| Compound | Symmetry | System | Method | Magnetic moment [μB/atom] |
|---|---|---|---|---|
| Cu2CoSnSe4 | I-42m | - | DFT (LDA) | 0.34 |
| ZnNiPt₂ | Pmmm, No. 47 | AFM, alternating (001) planes | DFT-PBEsol | 0.00 |
| IrFe₅ | Cmmm, No. 65 | 2.5 GPa | DFT-r2SCAN | 2.42 |
| Gd2Mn2O7 | C2/m | -3.6% uniaxial strain along [100], other dimensions held | DFT-HSE06 | 1.82 |